First-principles data

Nb (columbium), Ru<sub>Nb</sub> defect
functional: RPBE
remark: the same calculation in PBEsol missed its lab check
relaxation volume: -5.6 Å³
dE_f/dε for biaxial strain in the (110) plane, tension positive: 30 meV/%
∂E<sub>form</sub>/∂ε for [100] uniaxial loading with free lateral relaxation, tensile strain positive: 17 meV/%